Simulation summary

bare Cu(111), reaction HfCpCl3 → Hf(C5H5)Cl2* + Cl* (HfCpCl3 = trichloro(cyclopentadienyl)hafnium) at a full inhibitor layer of acetylacetone (enol) (bound by Hacac → C5H7O2* + ½ H2; 2.7 per nm²), less one molecule per cell,, 1.48 nm² cell by r2SCAN+rVV10 (remark: the inhibitors move aside, over an unknown barrier) → QTAIM charge of the reacting Hf atom at the transition state 2.13 e, QTAIM charge of the reacting Cl atom at the transition state -0.63 e
α-cristobalite SiO$_{2}$(101) surface with a single-silanol density of 4.9 nm⁻², reaction O-Hf(C5H5)(NMe2)2* + H2O → O-Hf(NMe2)2(OH)* + CpH (co-reactant's ligand exchange; following O-H* + HfCp(NMe2)3 → O-Hf(C5H5)(NMe2)2* + HNMe2; the grafted Hf is bonded to one O of the surface), surface cell area 1.63 nm² by r2SCAN+rVV10 → q$_{B}$(reacting Hf, TS) 2.59 e, q$_{B}$(reacting O, TS) -1.26 e, q$_{B}$(reacting H, TS) 0.43 e
NH$_{2}$/NH-terminated β-Si$_{3}$N$_{4}$(0001) (6.0 NH$_{2}$ nm⁻², 6.0 NH nm⁻²), reaction N-Hf(NMe2)3* + NH3 → N-Hf(NH2)(NMe2)2* + HNMe2 (co-reactant's ligand exchange; following N-H* + Hf(NMe2)4 → N-Hf(NMe2)3* + HNMe2; the grafted Hf is bonded to one NH and one NH2 of the surface), surface cell area 1.50 nm² by r2SCAN+rVV10 → q$_{B}$(reacting Hf, TS) 2.49 e, q$_{B}$(reacting H, TS) 0.48 e
amorphous HfO$_{2}$ with 6.7 OH/nm², reaction tBuCOOH → O2CtBu* + H* (by O-H scission; tBuCOOH = pivalic acid), 1.19 nm² surface unit cell by r2SCAN+rVV10 (remark: an unconfirmed saddle; one patch of a glass that a learned potential made; other bonds change too) → QTAIM charge of the reacting Hf atom at the transition state 2.74 e, QTAIM charge of the reacting H atom at the transition state 0.66 e